Simulation summary

DFT (r2SCAN) run on La2Pt3Ga5 (space group Ibam) finished: nearest neighbours (Pt–Ga) = 2.52 Å, nearest neighbours (La–Pt) = 3.20 Å
r²SCAN+rVV10 run on HfTlPS5 (space group P-1, triclinic) finished: nearest neighbours (P–S) = 1.98 Å, nearest neighbours (Hf–S) = 2.42 Å, nearest neighbours (Tl–S) = 3.20 Å
r²SCAN+U+rVV10 run on CsTl2TiI6 (space group P1) finished: nearest neighbours (Ti–I) = 2.79 Å, nearest neighbours (Tl–I) = 3.29 Å, nearest neighbours (Cs–I) = 3.71 Å
DFT (r2SCAN) run on PbAgY (space group P-62m, hexagonal) finished: nearest neighbours (Ag–Pb) = 2.89 Å, nearest neighbours (Y–Pb) = 3.18 Å
DFT (r2SCAN) run on Ni5SiB (space group P4/mmm, tetragonal) finished: nearest neighbours (Ni–B) = 2.09 Å, nearest neighbours (Ni–Si) = 2.43 Å
DFT (r2SCAN) run on Ni2AsP (space group P21/c, monoclinic) finished: nearest neighbours (Ni–P) = 2.24 Å, nearest neighbours (Ni–As) = 2.32 Å
DFT (r2SCAN) run on Nd(HCO2)3 (space group R3m, rhombohedral) finished: nearest neighbours (H–C) = 1.10 Å, nearest neighbours (C–O) = 1.25 Å, nearest neighbours (Nd–O) = 2.46 Å
r²SCAN+U run on Cu2Ag4F9 (space group C2/c, monoclinic) finished: nearest neighbours (Cu–F) = 1.87 Å, nearest neighbours (Ag–F) = 2.19 Å
r²SCAN+rVV10 run on SnIn6Te10 (space group C2, monoclinic) finished: nearest neighbours (In–Te) = 2.75 Å, nearest neighbours (Sn–Te) = 3.12 Å
r²SCAN+rVV10 run on Cs2PSe5 (space group P-1, triclinic) finished: nearest neighbours (P–Se) = 2.17 Å, nearest neighbours (Se–Se) = 2.31 Å, nearest neighbours (Cs–Se) = 3.60 Å
DFT (r2SCAN) run on LiZrCO7P (space group P21, monoclinic) finished: nearest neighbours (C–O) = 1.22 Å, nearest neighbours (P–O) = 1.52 Å, nearest neighbours (Li–O) = 1.91 Å, nearest neighbours (Zr–O) = 2.04 Å
DFT (r2SCAN) run on Mo6ScS8 (space group P1, triclinic) finished: nearest neighbours (Mo–S) = 2.39 Å, nearest neighbours (Sc–S) = 2.46 Å